First-principles data

Rb2HfClBr5 (space group I4mm, tetragonal) by MS1 => volume 35 Å³/atom